First-principles data

TiO₂ [Fd3̄m, No. 227], Yb_{Ti}, 12.5% Yb
functional: PBE
net spin moment of the cell: 2 μB
largest spin moment on one atom: 0.935 μB

Tl4GeSnF12 [P-3m1], neutral F vacancy (next to 1 Sn), 36-atom cell
functional: r2SCAN
net spin moment of the cell: 1 μB
largest spin moment on one atom: 0.094 μB